{"compound": "N on Si's site with added H near the interface of SiO2 on Si(001) (model 2)", "system": "0.8 Å into the amorphous SiO2 from interface 1", "method": "DFT (r2SCAN)", "remark": "one site in one model; shallow levels aren't counted; includes a wider rearrangement of the stack; its depth differs with its charge", "charge state of lowest formation energy over the whole Si band gap [e]": 0.00}